- CdMnTe2 (space group P-3m1): PBEsol a 4.136 Å, unit-cell edge length c 6.800 Å, mass density 6.965 g/cm3, average nearest-neighbor distance ⟨d_NN⟩ 2.892 Å
- Ba2SmPaO6 (space group Fm-3m): PBEsol ΔH_f -3.22 eV atom⁻¹
- perovskite TiFeO3, (100)-plane biaxial strain: +2%: PBEsol (remark: not the ground state) net magnetic moment μ 0.80 μB/atom
- CsCl-type YRh, P = 4 GPa: r2SCAN (remark: without LO-TO splitting) highest optical phonon frequency at Γ 156 cm⁻¹
- LaAlO3 (space group Imma), +2% uniaxial strain along [001]: PBEsol a 5.330 Å, length of lattice vector b 7.484 Å, unit-cell edge length c 5.470 Å, mass density 6.511 g/cm3, average nearest-neighbor distance ⟨d_NN⟩ 2.017 Å, min. La–1NN distance 2.466 Å [experiment: unstrained LaAlO3 (rhombohedral perovskite, R-3c): density = 6.51 g/cm³]
- WReS4, isolated sheet: MS2 (remark: doubtful: it includes the strain energy of another functional's geometry) ΔH_f -0.54 eV atom⁻¹
- CSi2 (space group Imma): PBEsol average volume per atom 12.1 Å3/atom
- GeSiO4 (space group Cmmm): PBEsol average volume per atom 8.7 Å3/atom